Simulation summary

With DFT-r2SCAN, we obtain for orthorhombic NaTcO$_3$ (space group Pnma) a shear modulus of 94.1 GPa and a Young's modulus of elasticity of 232 GPa.

With r2SCAN+rVV10, we obtain for rhombohedral CoAuO$_2$ (space group R-3m) a shear modulus of 74 GPa and a Young's modulus of elasticity of 199 GPa.

Calculations on orthorhombic Yb$_2$AlSi$_2$ (space group Immm) with DFT-r2SCAN yield a shear modulus of 55.8 GPa and a Young's modulus of elasticity of 134 GPa.

With DFT-r2SCAN, we obtain for tetragonal BaRu$_2$Ge$_2$ (space group I4/mmm) a shear modulus of 50 GPa and a Young's modulus of elasticity of 119 GPa.

Calculations on tetragonal CaCoSi (space group P4/nmm) with DFT-r2SCAN yield a shear modulus of 40 GPa and a Young's modulus of elasticity of 92 GPa.

Calculations on B2O3 (space group Cmcm) (no spin) with r2SCAN+rVV10 yield a shear modulus of 47.3 GPa and a Young's modulus of elasticity of 112 GPa. When B2O3 (amorphous, glass) is measured, the shear modulus is 6.55 GPa (298 K) and the Young's modulus is 17.4 GPa (ultrasonic).

Calculations on cubic Lu$_2$MgSe$_4$ (space group Fd-3m) with DFT-r2SCAN yield a shear modulus of 23 GPa and a Young's modulus of elasticity of 61 GPa.

Calculations on tetragonal Ta$_5$ReB$_4$ (space group P4/m) with DFT-PBE yield a shear modulus of 202 GPa and a Young's modulus of elasticity of 490 GPa.

Calculations on BaIrSb (space group I41md) (no spin) with DFT-r2SCAN yield a shear modulus of 23.2 GPa and a Young's modulus of elasticity of 63.2 GPa.

Calculations on trigonal CsRbTeO$_3$ (space group P-3m1) with r2SCAN+rVV10 yield a shear modulus of 11 GPa and a Young's modulus of elasticity of 28 GPa.

With DFT-r2SCAN, we obtain for orthorhombic Sc$_3$Au$_4$Al$_2$ (space group Amm2) a shear modulus of 43 GPa and a Young's modulus of elasticity of 114 GPa.

Calculations on cubic Cu$_4$IBr$_3$ (space group P-43m) with r2SCAN+rVV10 yield a shear modulus of 12 GPa and a Young's modulus of elasticity of 33 GPa.